Calculated properties

With WC, we obtain for Ta at the Ga position in zinc-blende GaP (F-43m, no. 216) (1 of 16 replaced) a net magnetic moment of the simulation cell (spin only) of 2 μ_B and a largest atomic spin magnetic moment of 0.706 μ_B.

With r²SCAN, we obtain for a neutral Ru antisite on the Al site in TiNb<sub>2</sub>Ru<sub>4</sub>Al (R-3m, no. 166) (supercell of 32 atoms) an average outward displacement of the defect's nearest neighbors of 0.096 angstrom and a maximum host-atom displacement of 0.107 angstrom.